Simulation summary

S4 Sc3 in I4/mmm; DFT (r2SCAN); E_f: -2.17 eV atom⁻¹
Al5 Mn2 Sc1 in I4/mmm, no spin; DFT (r2SCAN); E_f: -0.14 eV atom⁻¹